Calculated properties

When the reaction SiHCl3* → SiCl3* + H* on Mo/Si-terminated tetragonal MoSi2(110) is calculated with RPBE//rev-vdW-DF2 (remark: not checked against measurements), the surface reaction energy ΔE, each adsorbate in its own cell is 0.16 eV. When gaseous SiF2(OCH2CF3) (name: difluoro(2,2,2-trifluoroethoxo)silicon) is calculated with ωB97M-V//ωB97X-D3(BJ) (remark: not checked against measurements), the adiabatic IP (cation undergoes rearrangement) is 6.44 eV. When the reaction HfCp(OMe)3 → Hf(C5H5)(OMe)2* + OMe* (HfCp(OMe)3 = (cyclopentadienyl)trimethoxohafnium) at a full inhibitor layer of acetylacetone (enol) (bound by Hacac → C5H7O2* + ½ H2; 2.7 per nm²) on bare W(110) (1.48 nm² cell, gas at 10 Pa) is calculated with transition-state theory on rev-vdW-DF2//r²SCAN+rVV10 (remark: not checked against measurements; with estimated vibrations), the log10 of the surface reaction rate constant relative to the adsorbed state, k in s⁻¹, T = 250 °C is -15.9. We ran r²SCAN on HSE06 geometries on a N_O-Hᵢ pair in quartz (silica) (P3₂21, trigonal) (charge +1, spin 1/2, about C1 symmetry, nucleus: O with 2 Si at 1.58 to 1.62 Å, 2.77 Å from the atom with the most spin) (remark: in a test radical the isotropic part was over 25% off the all-electron value) and found that its a_iso(¹⁷O) is -1.24 MHz and its anisotropic part b of the ¹⁷O hyperfine interaction (A∥ = a_iso + 2b) is -5.14 MHz. When perovskite CaTiO3 with 1 Zr for Ti in 8 formula units (stress-free, space group P1, pseudocubic axes a ≤ b ≤ c, single domain at 0 K and fixed strain) is calculated with GGA-PBEsol (remark: the same calculation in r2SCAN+rVV10 missed its lab check; the cell is polar, so this may be a frozen ferroelectric's response; r2SCAN+rVV10 overestimates undoped CaTiO3's permittivity), the average static permittivity ⟨εs⟩ is 132, the static relative permittivity along the a axis is 148, the b-axis static k value is 128 and the static dielectric tensor component εcc is 121. When Ti on W's site beside O on Se's site in free-standing monolayer 2H-WSe2 is calculated with rev-vdW-DF2 (remark: not checked against measurements), the formation energy when neutral (from hcp Ti, O2 gas, bcc W and solid Se) is -2.87 eV. When an m-HfO₂ (1̄11) slab in vacuum (P21/c, 5 cation layers) (at -1.5% biaxial strain, bare) is calculated with LDA on r²SCAN+rVV10 geometries (remark: not checked against measurements), the surface energy σ (mean of both faces, relative to the equally strained crystal) is 1.34 J m⁻², the formation energy from unstrained monoclinic (P21/c) bulk is 354.9 meV per cation, the ΔE_bulk of the parent crystal at the same strain vs. the strain-free m-phase (P21/c) is 0.3 meV per cation and the absolute value of the vacuum-level discontinuity across the film is 0.00 eV. We ran RPBE on the gallium–vacancy pair moving on the iridium sublattice in iridium (path: the lowest for long-range travel) (remark: the same calculation in PBEsol missed its lab check) and found that its lowest principal value of the elastic dipole difference, saddle point minus orientation-averaged ground state (positive = expansive) is -1.6 eV, its middle principal value of the elastic dipole difference between the transition state and the orientational average of the ground state, positive for expansion is 3.1 eV and its largest eigenvalue of ΔPij = Pij(saddle) − ⟨Pij(ground state)⟩ averaged over orientations (positive for lattice expansion) is 14.3 eV. We ran binary-encounter-Bethe (BEB) theory on Hartree-Fock orbitals with an ωB97M-V threshold on gaseous IrCp (name: (cyclopentadienyl)iridium) (remark: not checked against measurements; Hartree-Fock's electronic state may differ from DFT's) and found that its peak total electron-impact ionisation cross-section is 17.6 Å² and its electron ionization (EI) cross-section peak energy is 71 eV. When Si–O bond rupture in the Si(OSiH₃)₂(NH₂)-OSiH₃ cluster model of silicon oxynitride on reaction with H2O in aqueous medium (3 further explicit waters, in pure water, associative path) is calculated with ωB97M-V/SMD//B3LYP-D4 (remark: this method missed its lab check), the contribution of the gas-phase electronic energy to Δ‡G at T = 25 °C is 18.6 kJ mol⁻¹, the contribution of implicit solvation to the free energy of activation at 25 °C is 0.1 kJ mol⁻¹, the zero-point correction to the Gibbs free energy barrier at 25 °C is 6.3 kJ mol⁻¹, the thermal contribution to the activation enthalpy (excluding zero-point energy) at 25 °C is -9.2 kJ mol⁻¹ and the entropic barrier −TΔS‡ at 25 °C is 67.6 kJ mol⁻¹. When interstitial H in amorphous Ga-Zn oxide (Ga:Zn = 1:2) (charge -1, with H bonded to Ga at 1.56 Å, and 2.58 Å from the nearest O) is calculated with r2SCAN meta-GGA (remark: a learned potential made the glass; this method's wavenumbers just missed their lab check), the highest harmonic wavenumber of H is 1932 cm⁻¹ and the Bader net charge on hydrogen is -0.40 e. When ZrO₂ (Pca2₁) ((001) film at +2% biaxial strain, uniform polarization reversal through the tetragonal structure) is calculated with r2SCAN meta-GGA (remark: not checked against measurements), the ferroelectric polarization Ps along c, half of the total reversal 2P_s is 42.7 μC/cm2. When the reaction Mo(C6H6)(CO)3* → Mo(cyclo[CCHCHCHCHCH])(CO)3* + H* on Mo(110) precovered with 11.4 O per nm² (1.75 nm² cell) is calculated with RPBE//rev-vdW-DF2 (remark: the layer rearranges into a higher form than its reference, and a lower one may exist; the layer has a lower arrangement that the search missed; the reactant is unbound in this method, so this means little), the activation energy (Ea) relative to the adsorbed reactant state is 1.91 eV. When the aqueous cleavage of the Y-O bond of Y(OH)2(H2O)-OSi(OH)3 (a cluster model of a silicate of Y) by H3PO4 (3 further explicit waters, etchant at 1 mol/L, a path on which the metal first binds the new group) is calculated with PBE0-D3(BJ)/SMD//B3LYP-D4 (remark: this method missed its lab check; the change with temperature is unreliable; rough, as its top isn't a saddle; the metal has fewer neighbors than in many solids, so may react far more easily than its film; the metal may hold too few waters; ωB97M-V's barriers on metals are below measured ones; forms with a further bridge, which can be much lower, were left out), the log₁₀(k_TST/s⁻¹) per bond (80 °C, [etchant] = 1 M) is 6.9 and the log₁₀(k_TST/s⁻¹) per bond (160 °C, [etchant] = 1 M) is 8.0. When the reaction N-SiH(NMe2)2* + H → N-Si(NMe2)2* + H2 (hydrogen abstraction by a radical; following N-H* + SiH(NMe2)3 → N-SiH(NMe2)2* + HNMe2; the grafted Si is bonded to one NH of the surface) on β-Si3N4(0001) with 6.0 NH2 and 6.0 NH per nm² (1.50 nm² cell) is calculated with ωB97M-V//r²SCAN+rVV10 (remark: not checked against measurements), the overall reaction energy, from separated reactants to separated products is -0.33 eV, the energy of the separated products relative to the separated reactants, at the best site found is -0.38 eV, the E(adsorbed products) − E(separated reactants), before desorption is -0.38 eV and the desorption energy of the gas-phase product is 0.05 eV. When the gas-phase reaction RhCl(CO)₂ + N₂H₄ → Rh(NH₂NH)(CO)₂ + HCl is calculated with CCSD(T)//ωB97X-D3(BJ) (remark: the same calculation in ωB97M-V missed its lab check on transition metals' reaction enthalpies), the H(products) − H(reactants) at 298 K is -19.2 kJ mol⁻¹. When an In atom (bonded to 6 O at 2.12 to 2.36 Å) in amorphous In-Ga-Zn-O (In:Ga:Zn = 5:1:6) (defect-free, quenched sample 4) is calculated with r²SCAN with semicore states (remark: such values missed their lab check, which had only other elements; a learned potential made the glass; the sign means little, as η is near 1), the nuclear quadrupole interaction constant C_Q(¹¹⁵In) is -189 MHz. When the reaction 1/2 H2(g) → H(surface) on initially bare CoSi2(111), ending in a Si-Co-Si trilayer, after adsorbing 0.9 H per nm² (1.10 nm² cell) is calculated with RPBE//r²SCAN+rVV10 (remark: not checked against measurements), the mean energy of reaction for building up this coverage from zero is -0.39 eV. We ran r²SCAN+rVV10 on CF₃/Si(100)-(2×1) with OH and H on opposite ends of each dimer and every OH on the same side of the row (coverage 0.85 per nm², intact) (remark: at best metastable, as a reacted form is lower in r2SCAN+rVV10; a bond of the surface opens) and found that its shortest adsorbate–surface C–Si distance is 1.97 Å and its largest adsorption-induced change in C-F bond length is 0.050 Å. We ran binary-encounter-Bethe (BEB) theory on Hartree-Fock orbitals with an ωB97M-V threshold on gaseous GeH2(OH)2 (name: dihydroxygermane) (remark: not checked against measurements) and found that its electron-impact ionization rate constant (Maxwellian EEDF, Te = 2 eV) is 7.8e-17 m³/s, its electron-impact ionization rate constant (Maxwellian EEDF, Te = 3 eV) is 8.4e-16 m³/s, its electron-impact ionization rate constant (Maxwellian EEDF, Te = 5 eV) is 6.8e-15 m³/s and its electron-impact ionization rate constant (Maxwellian EEDF, Te = 10 eV) is 4.2e-14 m³/s. When the H interstitial near the interfaces of a Hf₀.₅Zr₀.₅O₂/SiO₂/Si(001) gate stack (2.8 Å into the amorphous SiO2 from interface 3, the second interface of SiO2 with Hf0.5Zr0.5O2, bonded to 1 O at charge +1, bonded to 1 Si at charge -1) is calculated with HSE06 hybrid DFT (remark: one site in one model; includes a wider rearrangement of the stack; this method missed its lab check), the (+1/-1) charge transition level above the Si VBM is 0.69 eV, the E_CBM(Si) − ε(+1/-1) is 0.44 eV, the thermodynamic transition level ε(+1/-1) relative to the valence band maximum of amorphous Hf₀.₅Zr₀.₅O₂ is 3.97 eV, the E_CBM(a-Hf₀.₅Zr₀.₅O₂) − ε(+1/-1) is 1.33 eV, the thermodynamic transition level ε(+1/-1) relative to the valence band maximum of amorphous SiO₂ is 4.50 eV and the E_CBM(a-SiO₂) − ε(+1/-1) is 2.97 eV. We ran r²SCAN with semicore states on an O atom (bonded to 3 Ga at 1.85 to 1.94 Å) in amorphous indium-gallium oxide (1:5 In:Ga) (defect-free, quenched sample 1) (remark: such values missed their lab check; a learned potential made the glass) and found that its ¹⁷O NMR quadrupolar coupling parameter C_Q is 4.70 MHz. When t-Hf₀.₂₅Zr₀.₇₅O₂:Sc (P42/nmc) with 6.25% Sc on the cation sublattice and 1.56% charge-compensating V_O on the O sublattice (stress-free, one quasi-random Zr23Hf7Sc2O63 cell) is calculated with r²SCAN+rVV10, the volume per cation is 33.23 Å3. We ran r²SCAN+rVV10 on a slab model of the tetragonal Hf₀.₅Zr₀.₅O₂ (100) surface (P42/nmc, free-standing, 8 cation layers) (indexed on a 3.6 × 3.6 × 5.2 Å cell, Hf and Zr in alternate planes, with 1 × (O replaced by 2 F) on each face per 37 Å² cell) (remark: not checked against measurements; it may have no barrier to the lower form; only metastable) and found that its mean cation–anion bond length in cation layer 1 (numbered from the surface, average of the two faces) is 2.076 Å, its mean cation–anion bond length in cation layer 2 (numbered from the surface, average of the two faces) is 2.156 Å, its mean cation–anion bond length in cation layer 3 (numbered from the surface, average of the two faces) is 2.144 Å and its mean cation–anion bond length in cation layer 4 (numbered from the surface, average of the two faces) is 2.154 Å. When Ge-doped InP (F-43m, 6.1×10²⁰ cm⁻³, 3.12% of P sites substituted) (periodic array of neutral dopants, at the undoped r2SCAN+rVV10 lattice, no spin-orbit coupling) is calculated with r2SCAN meta-GGA (remark: not checked against measurements), the doping-induced valence band edge shift (aligned at the host cores) is 0.172 eV, the spectral weight retained by the valence band edge is 85 %, the fraction of the valence band edge state on germanium is 9.7 %, the EC(doped) − EC(undoped) with the host cores aligned is 0.066 eV, the unfolded spectral weight of the conduction band minimum is 98 % and the Ge contribution to the conduction band minimum is 1.0 %. When the reaction Ru(EtCp)* → Ru* + (EtCp)* on Ru(0001) is calculated with RPBE//rev-vdW-DF2 (remark: DFT didn't follow the whole path), the activation energy (Ea) relative to the adsorbed reactant state is 1.64 eV. When a 4-atom Ni cluster on bare Ti-terminated TiN(111) (lowest form found, unreacted with the surface) is calculated with GGA-PBEsol (remark: the same calculation in r2SCAN+rVV10 missed its lab check; the program warned about an electronic state; the slab's magnetism may be an artefact), the Eb = [n E_adatom/slab − E_cluster/slab − (n − 1) E_slab]/n is 0.25 eV and the adatom detachment energy (one atom, final state an isolated adatom) is 0.30 eV. We ran r2SCAN meta-GGA on silver at a Σ5 (001) twist grain boundary in face-centered cubic copper (substituting for Cu, 3.13 solute atoms per nm²) and found that its d_min(Ag-Cu) is 2.66 Å, its q_Bader(Ag solute) is -0.11 e and its Δδn (normal expansion, relative to clean GB) is 0.11 Å. When a Ga atom (bonded to 4 O; 3.50 Å from the defect) at an O vacancy (charge +2; the missing O was bonded to 2 In, 1 Ga and 1 Zn; nearest metals In at 2.4 Å, In at 2.5 Å, Zn at 2.5 Å, Ga at 2.9 Å and Ga at 3.4 Å) in a-InGaZnO₄ model prepared by cooling at 3 K/ps is calculated with LAK on r²SCAN geometries (remark: such values missed their lab check; a learned potential made the glass), the NQCC C_Q for Ga-71 is 16.8 MHz. When the reactant complex of the gas-phase reaction HfCpCl3 + Si(OH)2(OSiH3)2 → Hf(OSi(OH)(OSiH3)2)CpCl2 + HCl (singlet; second reactant: a molecular model of a geminal silanol; surface modeled: silica) is calculated with PBE0-D3(BJ)//ωB97X-D3(BJ) (remark: not checked against measurements), the relative enthalpy at 298 K (vs. separated reactants) is -61.5 kJ mol⁻¹. We ran HSE06+rVV10 on r²SCAN+rVV10 geometries on one Zn atom on free-standing monolayer 1H-WSe2 with two neighbouring Se vacancies in the upper face (remark: not checked against measurements) and found that its through-layer migration barrier for an atom landing on the upper face, relative to its landing site is 3.16 eV, its Ea for penetration of the sheet from below, from the landing site is 2.33 eV and its through-plane migration barrier across the sheet from the deepest site is 3.25 eV. We ran RPBE on r²SCAN geometries on Ni on Al's site in RuAl (Pm-3m) (rich limits set by the pure elements or spontaneous vacancies, ignoring other compounds) (remark: not checked against measurements) and found that its E_sol(Ni), Ru-rich, μ_Ni = E_bulk(Ni) is 0.52 eV and its E_sol(Ni), Al-rich, μ_Ni = E_bulk(Ni) is 1.79 eV.